Computed values

Formula	Space group	System	Method	Remark	Result
GeMn3Nb2	R-3m, no. 166	-	HISS	-	calculated band gap 0.00 eV
YRuIn5	P4/mmm	-	PBEsol	-	volume 22.3 Å³/atom
BiBr6Li2Tl	R-3, no. 148	-	PBEsol	-	bulk modulus 15 GPa
Li3Al	Fm-3m	-	HSE06	-	volume 16.8 Å³/atom
Ba2Zn2SiPb	P-6m2	+0.75% shear strain between [1-100] and [11-20]	N12	-	density of states within about 0.2 eV of the Fermi level 0.417 states/eV per atom; energy relative to the unstrained cell 0.128 meV/atom; shear stress 0.182 GPa
Cd2Pb3S3Te2	R3m, no. 160	-	r2SCAN	-	mean electron mass 0.22 m_e
IrRh2Zn3Zr3	P-62m, no. 189	-	MACE-MPA-0 (machine-learned potential)	-	bulk modulus 128 GPa
GaHf2Mn3	R-3m, no. 166	-	r2SCAN	without LO-TO splitting	top optical phonon 348 cm-1
BaLaNi2Ru2Ge4	C222	-	r2SCAN	-	density 7.636 g/cm³; mean distance to the nearest neighbour 2.580 Å; lattice constant a 5.783 Å; lattice constant b 11.51 Å; lattice constant c 5.791 Å; mean distance from the La site to its 16 nearest neighbours 3.419 Å
Al3Ga3P2Sb4	P3m1, no. 156	-	PBEsol	-	elastic constant C44 26.41 GPa; Poisson's ratio (Hill average) 0.271; Vickers hardness (empirical estimate) 4.858 GPa; longitudinal speed of sound in a polycrystal 4.772 km/s; transverse speed of sound in a polycrystal 2.675 km/s; elastic Debye temperature 299.9 K
La4N3	Pm-3m, no. 221	-	LAK	-	volume 21.7 Å³/atom
AlN2Y	P3m1, no. 156	-	r2SCAN	-	mean electron mass 0.26 m_e
Al3Sc2Zn	R-3m, no. 166	+1.5% biaxial strain parallel to (0001), zero out-of-plane strain	HSE06	-	lowest optical phonon at the zone centre (negative if imaginary) 113.0 cm⁻¹
HfN4Ti2Zr	Cmmm, no. 65	-	PBEsol	-	energy of formation -1.86 eV/atom
SSc4Se5	Fdd2, no. 43	-	r2SCAN	-	bulk modulus 53 GPa
Y5Zn	P4/mmm	-	r2SCAN	-	energy of formation -0.10 eV/atom